{"formula": "Al4N3P", "sg": "Cmc21", "case": "neutral N vacancy (site 2 of 2), 48-atom cell", "xc": "HSE06", "average outward displacement of the defect's nearest neighbors [Å]": 0.101, "maximum displacement of a host atom from its unrelaxed position [Å]": 0.243}